First-principles data

| compound | space group | functional | result | experiment |
|---|---|---|---|---|
| ilmenite cadmium titanium oxide | R-3, rhombohedral | r2SCAN+rVV10 | density 5.91 g/cm³; energy above competing phases -31 meV/atom; cohesive energy 5.56 eV/atom | density 5.8 g/cm³ (ilmenite) |
| BaCuTe2 (barium copper telluride) | P4/nmm, tetragonal | r2SCAN meta-GGA | density 6.09 g/cm³; energy above competing phases 27 meV/atom; cohesive energy 3.70 eV/atom; states at Fermi level 0.19 per eV per atom | - |
| Sc5Hf5Ge6 (scandium hafnium germanide) | Amm2, orthorhombic | r2SCAN meta-GGA | density 8.24 g/cm³; energy above competing phases 31 meV/atom; cohesive energy 5.50 eV/atom; states at Fermi level 0.70 per eV per atom | - |
| Ge3 Se2 Te1 | Cmc21, orthorhombic | HSE06+D3 | density 5.84 g/cm³; energy above competing phases 16 meV/atom | - |
| LiW2O6 (lithium tungsten oxide) | Immm, orthorhombic | r2SCAN meta-GGA | density 7.59 g/cm³; energy above competing phases 5 meV/atom; cohesive energy 6.17 eV/atom; states at Fermi level 0.16 per eV per atom | - |
| HfRh4In3 | I4/mmm | r2SCAN+rVV10 | density 11.85 g/cm³; energy above competing phases -2 meV/atom; cohesive energy 5.46 eV/atom; states at Fermi level 0.37 per eV per atom | - |
| ScTiN2 (scandium titanium nitride) | R-3m, rhombohedral | r2SCAN meta-GGA | density 4.88 g/cm³; energy above competing phases -1 meV/atom; cohesive energy 6.63 eV/atom; states at Fermi level 0.33 per eV per atom | - |
| manganese(III) arsenate (MnAsO4) | P21/c, monoclinic | r2SCAN+U | density 4.46 g/cm³; energy above competing phases -3 meV/atom | - |
| NaYOsH6 (sodium yttrium osmium hydride) | F-43m, cubic | r2SCAN meta-GGA | density 5.89 g/cm³; energy above competing phases -108 meV/atom; cohesive energy 3.63 eV/atom | - |
| MgIn2GeN4 | Pc | r2SCAN meta-GGA | density 5.86 g/cm³; energy above competing phases 12 meV/atom; cohesive energy 4.09 eV/atom | - |
| titanium(IV) carbonate (Ti(CO3)2) | Pa-3, cubic | r2SCAN+rVV10 | density 2.66 g/cm³; energy above competing phases 38 meV/atom; cohesive energy 6.17 eV/atom | - |
| HoFeSi3 (holmium iron silicide) | I4mm, tetragonal | r2SCAN meta-GGA | density 6.55 g/cm³; energy above competing phases 47 meV/atom; states at Fermi level 0.37 per eV per atom | - |
| intermetallic La3Zn4Ga4 | Immm, orthorhombic | r2SCAN meta-GGA | density 6.61 g/cm³; energy above competing phases 18 meV/atom; cohesive energy 3.24 eV/atom; states at Fermi level 0.52 per eV per atom | - |
| CuMg2InS4 (copper magnesium indium sulfide) | I-42m, tetragonal | r2SCAN meta-GGA | density 3.36 g/cm³; energy above competing phases 28 meV/atom; cohesive energy 3.82 eV/atom | - |
| Ge2 O6 Ti1 | P-31m, trigonal | r2SCAN meta-GGA | density 5.57 g/cm³; energy above competing phases 68 meV/atom; cohesive energy 5.53 eV/atom | - |
| PSe | Pbcn | r2SCAN+D4 | density 3.78 g/cm³; energy above competing phases 74 meV/atom | - |
| As1 S1 Si1 | P-1, triclinic | r2SCAN+rVV10 | density 3.22 g/cm³; energy above competing phases 67 meV/atom; cohesive energy 4.00 eV/atom | - |
| Zr4GaC2 (zirconium gallium carbide) | P63/mmc, hexagonal | r2SCAN meta-GGA | density 6.34 g/cm³; energy above competing phases 78 meV/atom; cohesive energy 6.61 eV/atom; states at Fermi level 0.31 per eV per atom | - |
| BaInSb | P3m1 | r2SCAN+rVV10 | density 5.79 g/cm³; energy above competing phases 65 meV/atom; cohesive energy 3.41 eV/atom | - |
| intermetallic SrPdSn3 | I4mm, tetragonal | r2SCAN meta-GGA | density 6.94 g/cm³; energy above competing phases -16 meV/atom; cohesive energy 3.70 eV/atom; states at Fermi level 0.36 per eV per atom | - |
| NdCu2Si2 (neodymium copper silicide) | I4/mmm, tetragonal | r2SCAN meta-GGA | density 6.64 g/cm³; states at Fermi level 0.238 per eV per atom | - |
| Ta2NbS6 (tantalum niobium sulfide) | P-31m, trigonal | vdW-DF-cx | density 6.39 g/cm³; energy above competing phases 26 meV/atom; states at Fermi level 0.51 per eV per atom | - |
| Na2Ti2O5 | C2/m | r2SCAN meta-GGA | density 3.03 g/cm³; energy above competing phases 56 meV/atom; cohesive energy 5.72 eV/atom | Na2Ti2O5 (orthorhombic): density 3.42 g/cm³ |
| alpha-strontium cyanamide | - | r2SCAN+rVV10 | density 3.23 g/cm³; energy above competing phases -395 meV/atom; cohesive energy 5.83 eV/atom | - |